Calculated properties

Calculations on a single Cu adatom on the Cu_0.75Pt_0.25 surface alloy on Cu(100) (alloyed in the top layer only) with transition-state theory on PBEsol with r²SCAN+rVV10's prefactor (remark: not checked against measurements; the added element's arrangement is assumed; the prefactor is assumed, and may be tenfold off) yield a site-exchange rate per path with a top-layer atom, 25 °C of 3.4e-06 s⁻¹, a site-exchange rate per path with a top-layer atom, 100 °C of 0.014 s⁻¹, a site-exchange rate per path with a top-layer atom, 250 °C of 190 s⁻¹ and a site-exchange rate per path with a top-layer atom, 400 °C of 37000 s⁻¹.